{"compound": "CH₂ on Rh(211) with 7.5 preadsorbed CH₃ per nm²", "system": "surface cell area 1.07 nm²", "method": "r2SCAN+rVV10//rev-vdW-DF2", "remark": "the same calculation in rev-vdW-DF2 missed its lab check on clean surfaces; an adsorbed state may be short-lived; the slab's lower magnetic state isn't used", "formation energy (against CH4(g) and H2(g)) [eV]": 1.27, "change in adsorption energy from the clean surface (positive if weaker) [eV]": 0.75}
{"compound": "monoclinic HfO₂(001) hydroxylated to 7.6 bridged OH groups/nm²", "system": "N atom (bonded to H and 2 C, and to Hf of the surface) of intact adsorbed HNMe2, adsorption density 0.95 nm⁻²", "method": "r2SCAN ΔSCF on r2SCAN+rVV10 geometries", "remark": "not checked against measurements", "core-level N 1s binding-energy shift (relative to N bonded to H and 2 C in gaseous HNMe2) [eV]": 0.05, "initial-state part of the N 1s shift (relative to N bonded to H and 2 C in gaseous HNMe2) [eV]": 1.68, "final-state (screening) part of the N 1s shift (relative to N bonded to H and 2 C in gaseous HNMe2) [eV]": -1.63}
{"compound": "amorphous 4:1:1 indium-gallium-zinc oxide", "system": "O atom (bonded to 1 In, 1 Ga and 1 Zn; 3.76 Å from the defect) at an O vacancy (charge +2; the missing O was bonded to 2 In, 1 Ga and 1 Zn; nearest metals Zn at 2.2 Å, Ga at 2.3 Å, In at 2.5 Å, In at 2.5 Å and Ga at 3.2 Å)", "method": "r²SCAN", "remark": "such values missed their lab check; a learned potential made the glass; includes a lasting rearrangement of the glass", "quadrupole coupling C_Q of ¹⁷O [MHz]": 5.25, "field-gradient asymmetry η": 0.62}
{"compound": "reaction Al(iPr-amd)(C2H5)* → Al(iPr-amd)* + C2H5* on Al/Cu-terminated η2-CuAl(001) (axes b < c < a)", "system": "iPr-amd: N,N'-diisopropylacetamidinate", "method": "RPBE//rev-vdW-DF2", "remark": "this method puts whole depositions too far uphill", "reaction energy (each species adsorbed separately) [eV]": 0.13}
{"compound": "(2×1)-reconstructed Si₀.₅Ge₀.₅(100) surface with each dimer atom terminated by one fluorine atom", "system": "etch step (*Ge)(*Si)(*SiF)GeF + HF(g) → (*Ge)(*SiF)GeF2 + *SiH (HF breaking the Ge-Si back bond), Ge bound before reaction to one F (1.75 Å), two Si (2.40 and 2.47 Å) and another Ge (2.44 Å), of which the 2.40 Å bond breaks, 1.22 nm² in-plane cell", "method": "HSE06-D3(BJ)//r2SCAN+rVV10", "remark": "r2SCAN+rVV10 missed its lab check on barriers; one random arrangement of the alloy", "activation barrier (from the adsorbed state) [eV]": 1.97, "transition-state energy (relative to the separated reactants) [eV]": 1.50, "reverse barrier [eV]": 1.29}
{"compound": "the reaction AlH2(EtCp)* → AlH(EtCp)* + H* on Al-terminated Ni2Al3(10-11)", "method": "rev-vdW-DF2", "remark": "this method puts whole depositions too far uphill; an adsorbate's ring lies on the surface, and has nearly left its metal", "reaction energy (each species adsorbed separately) [eV]": 0.07}
{"compound": "substitutional Zr at a lattice site 0.8 Å below the stepped Ru(101̄5) surface", "method": "rev-vdW-DF2", "height of Zr above the clean surface's top atoms [Å]": -0.34, "displacement of Zr from the lattice site [Å]": 0.44, "distance from Zr to the nearest Ru [Å]": 2.70, "Bader charge of Zr [e]": 1.38, "largest displacement of a host atom [Å]": 0.07}
{"compound": "InGaZnO4", "space_group": "P2/m", "system": "Al on Ga's site next to Li on Zn's site, with its cations ordered, net spin 1 μB at charge 0 and 0 μB at charge -1", "method": "HSE", "remark": "the pair isn't bound at some charges; such values missed their lab check", "effective phonon energy (charge 0, along the 0/-1 configuration coordinate) [meV]": 32, "relaxation energy (charge -1, from the geometry of charge 0) [eV]": 1.19, "Huang Rhys factor (charge -1, from the geometry of charge 0)": 28, "effective phonon energy (charge -1, along the 0/-1 configuration coordinate) [meV]": 39, "emission width at 0 K (electron capture at charge 0) [eV]": 0.55}
{"compound": "amorphous Ta₂O₅ film with TiN(001) top and bottom electrodes and 5.2 × 10¹⁴ cm⁻² of extra oxygen", "system": "O atom (bonded to 1 Ti at 1.84 Å and 1 Ta at 1.92 Å with an angle of 153°; 3.5 Å from the defect's centre; 2.0 Å into the amorphous Ta2O5 from the electrode's outer plane) at interstitial H (2.4 Å into the amorphous Ta2O5 from the electrode's outer plane) in a stack", "method": "PBEsol ΔSCF on r2SCAN geometries", "remark": "atoms' shifts narrowly missed their lab check; one small model of the interface; the shift's zero is unsure by a few tenths of an eV", "core-level O 1s binding-energy shift (relative to the mean line 3 to 5.5 Å from the metal in the amorphous Ta2O5 without the defect) [eV]": -0.38, "initial-state part of the O 1s shift (relative to the mean line 3 to 5.5 Å from the metal in the amorphous Ta2O5 without the defect) [eV]": 0.09, "final-state (screening) part of the O 1s shift (relative to the mean line 3 to 5.5 Å from the metal in the amorphous Ta2O5 without the defect) [eV]": -0.47}
{"compound": "C", "space_group": "Fd3̄m", "system": "substitutional Cr dopant (CrC), net magnetization 2 μB (q = 0), 1 μB (q = -1)", "method": "r2SCAN + one-dimensional multiphonon theory with HSE06 coupling", "remark": "from an extrapolated curve; other routes probably dominate; such values missed their lab check badly, and real capture can be far faster", "direct multiphonon capture cross-section at 300 K (electron capture at charge 0) [cm²]": 1.7e-23}
{"compound": "amorphous 1:4:1 indium-gallium-zinc oxide", "system": "O atom (bonded to 1 In and 2 Ga; to 2 In and 2 Ga without the defect; 2.48 Å from the defect) at interstitial H (charge -1; as a hydroxyl; nearest metals Ga at 2.4 Å, In at 2.4 Å, Ga at 2.5 Å, Zn at 2.6 Å and Ga at 2.7 Å)", "method": "HSE06 on r2SCAN geometries", "remark": "such values missed their lab check; a learned potential made the glass; metals trap two of the electrons, and in HSE06 such forms are almost never as stable as charge +1", "quadrupole coupling C_Q of ¹⁷O [MHz]": 5.11}
{"compound": "reaction Ti(CH3)2Cp2* → Ti(CH3)Cp2* + CH3* on Si-terminated C54-TiSi2(111) precovered with 5.5 I per nm²", "system": "surface cell area 1.82 nm²", "method": "harmonic transition-state theory on r2SCAN+rVV10//rev-vdW-DF2", "remark": "the same calculation in rev-vdW-DF2 missed its lab check on clean surfaces' barriers; the surface itself rearranges; no saddle, and the path may rise further; may be too fast, as any rise to the separated fragments isn't counted", "log10 of the forward rate constant in s⁻¹ (200 °C)": 11.1, "log10 of the forward rate constant in s⁻¹ (300 °C)": 11.2, "log10 of the forward rate constant in s⁻¹ (400 °C)": 11.2}
{"compound": "2H-AlN", "system": "vacancy-Sc pair (VN–ScAl), charge -2, spin 1/2, about C1 symmetry, nucleus: Al with 3 N at 1.95 to 1.97 Å, 2.81 Å from the atom with the most spin", "method": "HSE", "remark": "the isotropic part lacks core polarization", "principal ²⁷Al hyperfine value (smallest in size) [MHz]": 147, "principal ²⁷Al hyperfine value (middle in size) [MHz]": 156, "principal ²⁷Al hyperfine value (largest in size) [MHz]": 189}
{"compound": "amorphous Ga₂O₃", "system": "O atom (of a hydroxyl; neighbours Ga at 1.86 Å (which has 4 O), Ga at 1.95 Å (5 O); H at 1.009 Å; 1.01 Å from the defect) at an O vacancy holding two H (charge +2; as one H on metal and a hydroxyl; the missing O was bonded to 3 Ga; nearest metals Ga at 1.7 Å, Ga at 2.1 Å, Ga at 2.9 Å, Ga at 3.3 Å and Ga at 3.4 Å)", "method": "LAK ΔSCF on r2SCAN geometries", "remark": "a learned potential made the glass; without the cell's charged background, about 0.2 eV higher per unit of positive charge", "core-level O 1s binding-energy shift (relative to its element's mean in the defect-free film) [eV]": 1.51}
{"compound": "amorphous gallium-zinc oxide (1:2 Ga:Zn)", "system": "Zn atom (bonded to 4 O; 3.62 Å from the defect) at an O vacancy (charge +2; the missing O was bonded to 4 Zn; nearest metals Zn at 1.9 Å, Zn at 2.1 Å, Zn at 2.4 Å, Zn at 3.0 Å and Zn at 3.3 Å)", "method": "HSE06 on r2SCAN geometries", "remark": "such values missed their lab check; a learned potential made the glass", "quadrupole coupling C_Q of ⁶⁷Zn [MHz]": 16.7}
{"compound": "reaction Zr(CH3O)(MeCp)* → Zr(CH3O)* + (MeCp)* on Si-terminated ZrSi2(021) (axes c < a < b)", "method": "RPBE//rev-vdW-DF2", "remark": "this method puts whole depositions too far uphill", "reaction energy (each species adsorbed separately) [eV]": 0.89}